Simulation summary

* Ca3Ag2In (Cmmm): r²SCAN calculated band-gap energy 0.00 eV
* CoSb2O3Cl2 (P-1): HSE06 calculated band-gap energy 3.80 eV
* SrCuScTe3 (Cmcm): HSE06 calculated band-gap energy 0.92 eV
* MnPt3O8 (R-3m): HSE06 calculated band-gap energy 2.70 eV